{"formula": "Pb2Si3Ge5", "sg": "I-4m2", "xc": "PBEsol", "DOS within ~0.4 eV of EF [states/eV per atom]": 0.129}
{"formula": "ordered W0.5Mo0.5Te2", "sg": "P2_1/m", "case": "Cl(Te) (site 3 of 4), 1 of 16 replaced", "xc": "PBE", "DOS within ~0.4 eV of EF [states/eV per atom]": 0.342}
{"formula": "ordered Hf0.5Zr0.5C", "sg": "Pmmn", "case": "neutral V(Zr), supercell size: 32 atoms", "xc": "PBE", "DOS within ~0.4 eV of EF [states/eV per atom]": 0.258}
{"formula": "NbWS2Se2", "sg": "P3m1", "case": "Sb(Se) (next to 3 Nb), with 12.5% antimony", "xc": "GFN1-xTB (tight binding)", "DOS within ~0.4 eV of EF [states/eV per atom]": 0.573}